DFT results

PBEsol predicts that VRu3Ir2 (#189) has a resistivity at 300 K of a square wire 8 nm wide of 25.2 μΩ cm. PBEsol gives Sc2Ta3Ge4 (#62) a resistivity at 300 K of a square wire 8 nm wide of 105.7 μΩ cm.